crystal, space group, theory, refractive index, birefringence
Na2ZnSiS4, "I-4, no. 82", "r²SCAN, of the electrons alone, at long wavelengths", 2.025, 0.005
RbAlO2, "Fd-3m, no. 227", "r²SCAN, of the electrons alone, at long wavelengths", 1.631, 0.000
CaMg2GaN3, R3m, "r²SCAN, of the electrons alone, at long wavelengths", 2.374, 0.009
AgPbMgF7, "Pnma, no. 62", "r²SCAN, of the electrons alone, at long wavelengths", 1.681, 0.475
NaZnP, "P6_3/mmc, no. 194", "r²SCAN, of the electrons alone, at long wavelengths", 2.810, 0.628
ThCu2P2, "P-3m1, no. 164", "r²SCAN, of the electrons alone, at long wavelengths", 4.570, 0.309
GdFeO3-type BiRhO3, -, "r²SCAN, of the electrons alone, at long wavelengths", 3.464, 0.281
V2Te4O13, "P2_1/c, no. 14", "r²SCAN, of the electrons alone, at long wavelengths", 2.163, 0.142